Computed values

- LaRhGe3 [I4mm], (100) surface, 6.6 Å film: r2SCAN+rVV10 (remark: doubtful: it includes the strain energy of another functional's geometry) surface energy per unit area 1.22 J/m^2
- Al1 C1 Nb1 Ti1(11-20) slab [P-6m2, No. 187], 6.2 Å thin film: MACE-MPA-0 (machine-learned potential) surface energy per unit area 2.34 J/m^2
- Al6 Nb1 Ti1(010) slab [C2/m, No. 12], 3.8 Å thin film: GGA-PBE surface energy per unit area 1.87 J/m^2
- Co1 Fe1 Ni1 Pt1(110) slab [P4mm, No. 99], 5.5 Å thin film: r²SCAN (remark: doubtful: it includes the strain energy of another functional's geometry) surface energy per unit area 2.13 J/m^2
- Pb6 S5 Se1(100) slab [C2/m, No. 12], 18.9 Å thin film: GGA-PBE (remark: doubtful: it includes the strain energy of another functional's geometry) surface energy per unit area 0.40 J/m^2
- ZrTiSi2 [Pmn21], (100) surface, 7.4 Å film: GGA-PBE (remark: doubtful: it includes the strain energy of another functional's geometry) surface energy per unit area 1.86 J/m^2
- S2 Tl1 Y1(11-20) slab [R-3m, No. 166], 4.0 Å thin film: SevenNet-0 (machine-learned potential) surface energy per unit area 0.43 J/m^2
- Al2 Cu1 Ir1(110) slab [Cmme, No. 67], 10.8 Å thin film: PET-OMat-S (machine-learned potential) surface energy per unit area 1.53 J/m^2
- Al2 Ga1 P3(11-20) slab [P3m1, No. 156], 5.8 Å thin film: PET-OMat-S (machine-learned potential) surface energy per unit area 0.89 J/m^2
- Cu2Sb-type MnAlGe(100) slab, 9.6 Å thin film: GGA-PBEsol surface energy per unit area 1.66 J/m^2
- CoAl2 [P-3m1], (11-20) surface, 6.9 Å film: GGA-PBEsol surface energy per unit area 1.77 J/m^2
- Al1 O3 Sc1(001) slab [C2/m, No. 12], 17.3 Å thin film: SevenNet-l3i5+D3(BJ) (machine-learned potential) surface energy per unit area 1.88 J/m^2
- S1 Se1 Zn2(11-20) slab [R3m, No. 160], 7.9 Å thin film: PET-OMat-S+D3(BJ) (machine-learned potential) surface energy per unit area 0.57 J/m^2
- Ru2Al3 [I4/mmm], (001) surface, 14.3 Å film: LDA (VWN) (remark: doubtful: it includes the strain energy of another functional's geometry) surface energy per unit area 1.49 J/m^2
- orthorhombic PtSi(010) slab, 3.6 Å thin film: GGA-PBEsol surface energy per unit area 1.38 J/m^2
- Ta3Nb2 [C2/m], (001) surface, 10.3 Å film: r2SCAN+rVV10 (remark: doubtful: it includes the strain energy of another functional's geometry) surface energy per unit area 2.74 J/m^2
- C6 Ge5 Si1(10-10) slab [P31m, No. 157], 14.3 Å thin film: r²SCAN (remark: doubtful: it includes the strain energy of another functional's geometry) surface energy per unit area 1.02 J/m^2
- C1 In2 Te1(11-20) slab [R3m, No. 160], 7.9 Å thin film: PET-OMat-S (machine-learned potential) surface energy per unit area 0.38 J/m^2
- Al1 Ga1 N2(11-20) slab [P3m1, No. 156], 9.4 Å thin film: DFT-LDA (remark: doubtful: it includes the strain energy of another functional's geometry) surface energy per unit area 2.29 J/m^2
- S3 Sb4 Te3(010) slab [Cm, No. 8], 6.1 Å thin film: GGA-PBEsol surface energy per unit area 0.33 J/m^2
- chalcopyrite CuInSe2(110) slab [I-42d, No. 122], 8.3 Å thin film: DFT-LDA (remark: doubtful: it includes the strain energy of another functional's geometry) surface energy per unit area 0.58 J/m^2
- Mo2 Si6 W1(001) slab [C222, No. 21], 13.2 Å thin film: revPBE (remark: doubtful: it includes the strain energy of another functional's geometry) surface energy per unit area 1.88 J/m^2
- Ir1 Mo1(11-20) slab [P-6m2, No. 187], 6.9 Å thin film: GGA-PBEsol surface energy per unit area 3.47 J/m^2
- Al1 N1(110) slab [F-43m, No. 216], 13.9 Å thin film: GGA-PBEsol surface energy per unit area 2.44 J/m^2
- Co1 Fe1(11-20) slab [P-6m2, No. 187], 6.2 Å thin film: PET-OMat-S (machine-learned potential) (remark: not the ground state) surface energy per unit area 2.32 J/m^2
- AuAg3 [R-3m], (11-20) surface, 5.7 Å film: EAM (force field) surface energy per unit area 1.09 J/m^2
- Al2 Ba1 Te4(100) slab [I422, No. 97], 16.9 Å thin film: PBE+D4 (remark: doubtful: it includes the strain energy of another functional's geometry) surface energy per unit area 0.33 J/m^2
- Pt1 Sn4(001) slab [Ccce, No. 68], 6.4 Å thin film: GGA-PBE (remark: doubtful: it includes the strain energy of another functional's geometry) surface energy per unit area 0.67 J/m^2
- zincblende GaBi(110) slab [F-43m, No. 216], 9.0 Å thin film: GGA-PBEsol surface energy per unit area 0.42 J/m^2
- chalcopyrite AgInTe2(110) slab, 4.6 Å thin film: GGA-PBEsol (remark: doubtful: it includes the strain energy of another functional's geometry) surface energy per unit area 0.27 J/m^2
- rock-salt NbC [Fm-3m], (110) surface, 14.3 Å film: GGA-PBE surface energy per unit area 2.99 J/m^2; vs experimental value: NbC (Fm-3m): mean surface energy = 2.35 J/m²
- fcc Au(111) slab, 11.8 Å thin film: r²SCAN surface energy per unit area 0.89 J/m^2; vs experimental value: Au (Fm-3m): mean surface energy = 1.4 J/m² (solid-vapor)